{"compound": "bare Ni(111) following hydrogen adsorption, 9.6 × 10¹⁴ cm⁻² H added", "system": "0.62 nm² cell", "method": "r²SCAN+rVV10", "remark": "from a provisional projection; its electronic state is in doubt", "avg. ICOHP (Ni–Ni back bonds, intact), before modification, surface Ni binding 2 added H [eV]": -1.09, "avg. ICOHP (Ni–Ni back bonds, intact), after modification, surface Ni bound to 2 added H [eV]": -0.94}